Simulation summary

Task: estimate the r²SCAN+U result for the manganese zirconium chloride MnZr2Cl6 in C2/m.
Answer: cell volume per atom 23.6 Å^3/atom

Task: estimate the r2SCAN result for the Li-Fe-Pt compound LiFePt2 in Cmmm.
Answer: calculated bandgap 0.00 eV

Task: estimate the r2SCAN result for the copper niobium oxide CuNbO3 in C2/m (gap: HSE06, wavelength: 589, thickness: 500).
Answer: calculated Kane energy at the minimum direct band gap 0.04 eV

Task: estimate the r2SCAN result for YPt2Be2 in I4/mmm.
Answer: heat of formation -0.89 eV per atom

Q: What does r2SCAN give for the cadmium iron sulfide CdFe2S4 in I-42m?
A: The heat of formation is -0.56 eV per atom.

Task: estimate the r²SCAN+rVV10 result for the sodium nickel hydride NaNiH3 in Pm-3m.
Answer: heat of formation -0.23 eV per atom

Q: What does r2SCAN give for BaAg2SiS4 in I222?
A: The mass per unit volume is 4.56 g/cm³, the energy relative to competing phases is -30 meV/atom and the E_coh per atom is 4.09 eV per atom.

Task: estimate the r2SCAN result for NaAl3Ge2O9 in P-3.
Answer: cell volume per atom 9.5 Å^3/atom